{"compound": "gas-phase dissociation WO2(NEt2)2 → WO(NEt2)2 + O", "method": "r2SCAN-D4//ωB97X-D3(BJ)", "remark": "not checked against measurements", "dissociation energy at 0 K [eV]": 7.47}
{"compound": "gas-phase dissociation CrO2(NMe2)2 → CrO(NMe2)2 + O", "method": "r2SCAN-D4//ωB97X-D3(BJ)", "remark": "not checked against measurements; the double hybrid and the other functionals disagree", "dissociation energy at 0 K [eV]": 5.73}
{"compound": "gas-phase dissociation PH2(hmds) → PH(hmds) + H", "system": "hmds: bis(trimethylsilyl)amido", "method": "r2SCAN-D4//ωB97X-D3(BJ)", "remark": "not checked against measurements", "dissociation energy at 0 K [eV]": 3.01}
{"compound": "the gas-phase dissociation GeH3(OtBu) → GeH3 + OtBu", "method": "CCSD(T)//ωB97X-D3(BJ)", "remark": "not checked against measurements", "dissociation energy at 0 K [eV]": 3.83}
{"compound": "gas-phase dissociation Cu(nacnac)(N2) → Cu(nacnac) + N2", "system": "nacnac: N,N'-dimethyl-2,4-pentanediiminato", "method": "B2GP-PLYP-D3(BJ)//ωB97X-D3(BJ)", "remark": "not checked against measurements", "dissociation energy at 0 K [eV]": 0.64}
{"compound": "the gas-phase dissociation SeMe(tBu) → Se(tBu) + CH3", "method": "ωB97M-V//ωB97X-D3(BJ)", "remark": "not checked against measurements", "dissociation energy at 0 K [eV]": 2.64}
{"compound": "gas-phase dissociation NbF4(OiPr) → NbF3(OiPr) + F", "method": "ωB97M-V//ωB97X-D3(BJ)", "remark": "not checked against measurements", "dissociation energy at 0 K [eV]": 5.35}
{"compound": "gas-phase dissociation GaH2(hmds) → GaH(hmds) + H", "system": "hmds: bis(trimethylsilyl)amido", "method": "PBE0-D3(BJ)//ωB97X-D3(BJ)", "remark": "not checked against measurements", "dissociation energy at 0 K [eV]": 3.23}